## GaIn3SSe3, zinc replacing gallium in a sheet, 1 out of 4
DFT (r2SCAN) results
remark: doubtful
electron affinity: 5.6 eV

## orthorhombic ordered Sc0.8Ga0.2N(010) (No. 71), 4.5 Å thick layer
DFT (r2SCAN) results
electron affinity: 2.5 eV

## Ba2Nb2O7 (C2/m), (110) surface, 6.2 Å film
HISS+SOC results
electron affinity: 1.6 eV

## trigonal I6KMnSb(11-20) (No. 149), 15.1 Å thick layer
DFT (r2SCAN) results
electron affinity: 3.8 eV

## rhombohedral GeP (No. 160), 2D sheet, 3 monolayers
BEEF-vdW results
remark: doubtful
electron affinity: 4.8 eV

## tetragonal CdMg2O4Zn(100) (No. 121), 4.7 Å thick layer
r2SCAN+D3(BJ)-ATM results
electron affinity: 5.7 eV

## triclinic MgO3Ti(010) (No. 2), 9.7 Å thick layer
DFT (r2SCAN) results
electron affinity: 3.8 eV

## cubic PbTe2(001) (No. 205), 11.4 Å thick layer
DFT-PBEsol results
electron affinity: 3.8 eV

## trigonal F6InMnV(11-20) (No. 149), 8.2 Å thick layer
r2SCAN+rVV10 results
electron affinity: 4.2 eV

## monoclinic N2Te3Y4(010) (No. 12), 8.1 Å thick layer
DFT-PBEsol results
electron affinity: 3.1 eV

## Ag2SeO4 (Fddd), (001) surface, 12.5 Å film
DFT (r2SCAN) results
electron affinity: 5.4 eV

## rhombohedral AsGa3InSb3(11-20) (No. 160), 6.5 Å thick layer
DFT (LDA) results
electron affinity: 4.6 eV

## ordered Sb2Se1.5Te1.5, neutral tellurium vacancy (site 1 of 3) in a sheet, 20-site supercell
DFT-PBEsol results
remark: doubtful
electron affinity: 4.5 eV

## orthorhombic Ba2Bi2Sn(100) (No. 36), 4.7 Å thick layer
DFT-PBEsol results
electron affinity: 2.9 eV

## Li5CuO4 (P-1), (100) surface, 13.2 Å film
DFT (r2SCAN) results
electron affinity: 3.1 eV

## monoclinic O3SrTc(100) (No. 12), 12.2 Å thick layer
DFT-PBEsol results
electron affinity: 3.1 eV

## Cs2AgAuCl2Br4 (I4/mmm), (100) surface, 15.1 Å film
hybrid DFT (HSE06) results
electron affinity: 5.0 eV

## CsBeBr3 (Cmc21), (010) surface, 21.4 Å film
DFT-PBEsol results
remark: doubtful: the cells may differ in a second way, such as a distortion that only some of them made, so their differences needn't come from the stated change
electron affinity: 1.9 eV

## tetragonal NaRbSe(100) (No. 129), 12.0 Å thick layer
PBEsol+D3(BJ) results
electron affinity: 2.1 eV

## ordered GaSe0.5S0.5, arsenic replacing sulfur in a sheet, 1 out of 8
DFT-PBEsol results
electron affinity: 5.4 eV

## orthorhombic Cl2N2O4PdRb2(100) (No. 64), 7.6 Å thick layer
r2SCAN+SOC results
electron affinity: 2.9 eV

## monoclinic AgMnO4(010) (No. 14), 12.5 Å thick layer
DFT (r2SCAN) results
electron affinity: 5.7 eV

## anticotunnite Li2S(010), 7.5 Å thick layer
hybrid DFT (HSE06) results
electron affinity: 1.4 eV

## monoclinic BeP2(001) (No. 15), 7.5 Å thick layer
DFT (r2SCAN) results
electron affinity: 3.7 eV

## rhombohedral AlInO3(11-20) (No. 161), 7.7 Å thick layer
HISS results
electron affinity: 3.8 eV

## Fr2TlRhF6 (Fm-3m), (110) surface, 6.5 Å film
DFT (r2SCAN) results
electron affinity: 2.5 eV

## Sr2LuBiO6 (P21/c), (010) surface, 5.9 Å film
HSE12s+SOC results
electron affinity: 3.1 eV

## tetragonal AgAl2CuTe4(100) (No. 121), 6.1 Å thick layer
DFT (r2SCAN) results
electron affinity: 4.4 eV

## rhombohedral BaF6Re(11-20) (No. 166), 11.2 Å thick layer
r2SCAN+rVV10 results
electron affinity: 3.8 eV

## monoclinic HfS2Se2Ti (No. 10), 2D sheet, 1 ML
r2SCAN+D3(BJ) results
electron affinity: 5.6 eV

## RuTlF6 (R-3m), (11-20) surface, 7.7 Å film
DFT-PBEsol results
electron affinity: 6.8 eV

## monoclinic AuCsSeTe2(110) (No. 15), 11.6 Å thick layer
EV93 results
electron affinity: 3.0 eV